Simulation summary

According to r2SCAN, a 2D sheet of VOBr (vanadium(III) oxybromide) (ε_biax = +1.5% in plane) has a magnetic moment of 0.7 μB/atom.

At the r2SCAN level, PbSrRu2O6 (Imm2) (keeping the BaSrRu2O6 lattice) shows a magnetic moment of 0.4 μB/atom.

At the LAK level, VAlO3 (R32) shows a magnetic moment of 0.4 μB/atom.

According to r2SCAN, KFeP3O9 (R3) has a magnetic moment of 0.3 μB/atom.

According to PBE, Mn3S4 (Fd-3m) (under biaxial strain of +2.4% in the (111) plane) has a magnetic moment of 0.4 μB/atom.

According to rev-vdW-DF2+U, MnZrO3 (R-3) (keeping the MnTiO3 lattice) has a magnetic moment of 0.0 μB/atom.

According to LDA+U, CoMgCr4O8 (F-43m) (remark: not the ground state) has a magnetic moment of 1.1 μB/atom.

At the PBEsol level, BaLaNi2S6 (Fm-3m) (keeping the CaLaNi2S6 lattice) shows a magnetic moment of 0.0 μB/atom.

At the PBEsol level, Mn2NiCuSb2 (R3m) (-1.6% strain applied along the [0001] axis) shows a magnetic moment of 1.4 μB/atom.

According to PBE, ordered FeSe0.5Te0.5 (Pmmn) (-2.4% strain applied along the [001] axis) has a magnetic moment of 0.7 μB/atom.

At the WC level, ordered Ba0.5Sr0.5RuO3 (Imm2) shows a magnetic moment of 0.3 μB/atom.

At the PBEsol level, Ru4SiPb (P-6m2) shows a magnetic moment of 0.2 μB/atom.

According to PBE, MoReS3Se (P3m1) has a magnetic moment of 0.0 μB/atom.

At the PBE level, LaMnMg2 (P4/mmm) (keeping the LaMnAl2 lattice) shows a magnetic moment of 0.7 μB/atom.

According to LDA, a 2D sheet of VSnSe4 (uniaxial strain εxx = +1%, x ∥ shortest lattice vector) has a magnetic moment of 0.0 μB/atom.

At the PBEsol level, FeCo3 (Pmm2) shows a magnetic moment of 1.8 μB/atom.